Relaxed structures from a DFT study of the aqueous cleavage of the Si-O bond of Si(CF3)(OH)2-OSiH3 (a cluster model of a low-k film or a silane's monolayer) by water; 3 further explicit waters

They can include metastable forms and fragments. Learned potentials proposed many of the starting structures.

The reactants' complex (1 C, 3 F, 13 H, 7 O and 2 Si atoms, singlet), relaxed in B3LYP-D4 in a continuum of water:
26
pbc="F F F"
O 1.515 0.715 0.165
Si 0.89 -0.746 -0.117
O -0.583 -0.999 0.508
C 0.635 -0.965 -2.02
F 1.818 -1.033 -2.692
F -0.049 -2.093 -2.35
F -0.053 0.069 -2.581
O 1.951 -1.885 0.299
Si 3.47 -2.439 0.632
O 0.024 2.859 -0.128
O -2.492 2.07 0.586
O -1.466 0.422 2.519
O -2.955 -0.216 -0.824
H 0.95 1.54 0.045
H -0.875 -0.494 1.334
H 4.393 -1.293 0.8
H 3.92 -3.293 -0.491
H 3.411 -3.232 1.881
H 0.012 3.16 -1.049
H -0.916 2.634 0.086
H -3.246 2.677 0.649
H -2.777 1.324 -0.001
H -0.763 0.854 3.029
H -1.872 1.137 1.971
H -2.134 -0.619 -0.47
H -2.809 -0.154 -1.781

The products' complex (1 C, 3 F, 13 H, 7 O and 2 Si atoms, singlet), relaxed in B3LYP-D4 in a continuum of water:
26
pbc="F F F"
O -0.406 1.963 -1.653
Si 0.602 1.034 -0.808
O 2.095 1.195 -1.408
C 0.639 1.696 1.011
F -0.597 1.728 1.583
F 1.41 0.923 1.828
F 1.133 2.96 1.118
O -2.548 -0.862 -0.124
Si -3.021 -1.437 1.357
O 1.806 -2.27 0.143
O 0.066 -0.501 -0.693
O 3.921 -0.577 -0.5
O -2.997 1.626 -1.223
H -1.398 1.874 -1.528
H 2.816 0.582 -1.104
H -4.492 -1.286 1.404
H -2.654 -2.868 1.511
H -2.395 -0.664 2.458
H -3.52 1.554 -2.036
H 1.761 -2.423 1.099
H 0.687 -1.219 -0.347
H 2.644 -1.773 -0.002
H 4.468 -0.246 0.231
H 4.553 -0.911 -1.157
H -2.994 0.72 -0.833
H -1.577 -0.816 -0.326

An intermediate (1 C, 3 F, 13 H, 7 O and 2 Si atoms, singlet), relaxed in B3LYP-D4 in a continuum of water:
26
pbc="F F F"
O -0.413 2.425 -0.154
Si 0.194 1.052 0.56
O 1.648 0.406 0.127
C 1.042 2.147 1.968
F 1.954 3.063 1.506
F 0.147 2.887 2.701
F 1.729 1.414 2.903
O -0.721 0.201 1.639
Si -2.23 -0.104 2.199
O 1.828 -1.65 -1.739
O 0.42 0.172 -3.248
O -0.51 -2.632 -0.573
O -0.726 0.037 -0.859
H -1.007 2.32 -0.911
H 1.715 -0.303 -0.551
H -2.944 1.168 2.476
H -2.105 -0.886 3.452
H -3.01 -0.888 1.21
H 2.617 -2.208 -1.799
H 1.109 -2.219 -1.387
H 1.094 -0.473 -2.935
H 0.906 0.997 -3.4
H -0.478 -2.961 0.34
H -1.164 -3.189 -1.024
H -0.366 0.17 -1.786
H -0.734 -0.947 -0.716

An intermediate (1 C, 3 F, 13 H, 7 O and 2 Si atoms, singlet), relaxed in B3LYP-D4 in a continuum of water:
26
pbc="F F F"
O 0.876 -1.446 0.373
Si 0.794 0.158 -0.166
O -0.432 0.667 -1.212
C 2.002 -0.267 -1.724
F 2.323 0.821 -2.497
F 1.485 -1.179 -2.62
F 3.213 -0.802 -1.357
O 1.959 1.232 0.358
Si 2.09 2.577 1.291
O -2.547 -0.543 1.24
O -0.312 0.54 1.177
O -1.41 -2.852 0.976
O -3.16 0.415 -1.078
H 1.511 -2.038 -0.056
H -0.233 0.674 -2.158
H 1.118 3.615 0.864
H 3.466 3.103 1.132
H 1.857 2.26 2.723
H -1.603 -0.034 1.247
H -2.262 -1.514 1.133
H 0.068 0.351 2.047
H -1.67 -3.377 0.203
H -0.547 -2.432 0.731
H -2.952 -0.253 0.354
H -2.19 0.543 -1.226
H -3.444 -0.219 -1.755

An intermediate (1 C, 3 F, 13 H, 7 O and 2 Si atoms, singlet), relaxed in B3LYP-D4 in a continuum of water:
26
pbc="F F F"
O -2.54 0.253 0.559
Si -1.043 0.417 -0.141
O -0.461 -0.794 -1.134
C -1.656 1.444 -1.722
F -2.534 0.756 -2.52
F -2.315 2.604 -1.4
F -0.649 1.835 -2.563
O -0.448 -0.595 1.39
Si -1.383 -1.123 2.697
O 3.267 0.289 -0.439
O -0.032 1.659 0.292
O 1.813 -0.323 -2.666
O 1.999 -1.096 1.46
H -3.313 0.676 0.159
H -0.17 -1.613 -0.704
H -2.408 -2.083 2.245
H -0.411 -1.803 3.583
H -1.983 0.03 3.396
H 2.48 -0.582 0.747
H 2.773 0.138 -1.285
H 0.456 1.573 1.124
H 3.193 1.241 -0.268
H 0.947 -0.462 -2.219
H 1.662 0.412 -3.28
H 2.174 -2.032 1.274
H 0.584 -0.821 1.415
